Simulation summary

AgAuHf(110) surface (space group P4/mmm), 7.5 Å slab by r2SCAN -> average DOS within approximately ±0.2 eV of the Fermi level 0.557 states/eV per atom
RuNiBaGe2(100) surface (space group I-4m2), 8.1 Å slab by HSE06 -> average DOS within approximately ±0.2 eV of the Fermi level 0.335 states/eV per atom
Ir5V(100) surface (space group Cmmm), 5.7 Å slab by vdW-DF-C09 -> average DOS within approximately ±0.2 eV of the Fermi level 1.234 states/eV per atom
Ni4YP2(001) surface (space group P4_2/mnm), 8.9 Å slab by MVS -> average DOS within approximately ±0.2 eV of the Fermi level 0.806 states/eV per atom